Simulation summary

Mg2ZrSnO6 (Fm-3m, no. 225) was studied in mBJ (remark: doubtful), where its hole eff. mass (directional harmonic avg.) equals 1.691 m₀.
Within r²SCAN+rVV10, Hf4S7Se (P3m1) (-0.75% biaxial strain in the (0001) plane) is found to have a hole eff. mass (directional harmonic avg.) of 0.720 m₀, an elastic strain energy of 1.531 meV/atom and an average in-plane normal stress (+ tensile, − compressive) of -1.353 GPa.